{"formula": "Ag₂GaSn", "sg": "#187", "xc": "PBEsol", "remark": "doubtful", "mean Fermi velocity ⟨v_F⟩ [10⁵ m/s]": 9.329}